DFT results

## CaH2O2, sheet, -1.5% biaxial strain in its plane
HSE06@PBE results
calculated band gap: 5.37 eV

## Cd2SeTe (R3m), +1.5% biaxial strain in the (0001) plane
r2SCAN+D4 results
calculated band gap: 0.69 eV

## B2PN (P-4m2), on the lattice of B2AsN
HSE03 results
calculated band gap: 1.25 eV

## body-centered cubic niobium, biaxially strained by +2% in the (001) plane, cell otherwise fixed
DFT (PBEsol) results
calculated band gap: 0.00 eV
observed: unstrained Nb (Im-3m): band gap 0 eV (a metal, no gap)

## willemite-II silicon nitride
DFT (PBEsol) results
calculated band gap: 3.93 eV
observed: Si3N4 (amorphous): band gap 5.0 eV (approximate value)

## rhombohedral lithium bismuthate (LiBiO3) (R-3c, #167), under 5 GPa pressure
PBE0@PBE results
calculated band gap: 2.68 eV
observed: LiBiO3 (Pccn) at ambient pressure: optical gap 1.7 eV (diffuse reflectance)

## orthorhombic cesium lead chloride (CsPbCl3) (Pnma, #62)
HSE06@PBE results
calculated band gap: 4.12 eV

## trigonal Ir-Co-Al compound Ir2CoAl (P3m1, #156)
LDA (VWN) results
calculated band gap: 0.00 eV